* wolframite-type InVO4 (P2/c, monoclinic), Cd_{V}, substitution level 1/4: r²SCAN net spin moment of the cell 3 μB, largest spin moment on one atom 0.465 μB
* Sc5Si2Bi (Fmmm): mBEEF density of states within about 0.4 eV of the Fermi level 1.049 states/eV per atom
* rhombohedral ordered Ba0.5Ca0.5 (R-3m, rhombohedral), Y_{Ca}, substitution level 1/16: r²SCAN+SOC density of states within about 0.4 eV of the Fermi level 1.442 states/eV per atom
* ScBiSe3 (P21/m), (010) surface, 7.9 Å film: HSE06 computed band gap 2.14 eV
* Mn2FeGaN (P4/mmm): HSE06 largest spin moment on one atom 3.023 μB
* SrZnBiSb (I4/mmm), (100) surface, 11.2 Å film: AM05 (remark: doubtful: it includes the strain energy of another functional's geometry) surface energy 0.65 J/m2
* trigonal AuCuSn2(10-10) surface (P-3m1, trigonal), 3.7 Å thick film: r²SCAN surface energy 0.60 J/m2
* hexagonal Au2Sb(0001) surface (P63/mmc, hexagonal), 4.3 Å thick film: HSE06 computed band gap 0.00 eV